indium impurity at the (10-11)[1-210] symmetric tilt boundary in hexagonal close-packed ruthenium, solute coverage of one atom per 0.66 nm² | PBEsol (remark: the same calculation in r2SCAN missed its lab check) | segregation energy from a substitutional site in bulk Ru (negative if bound) (most stable site) -0.35 eV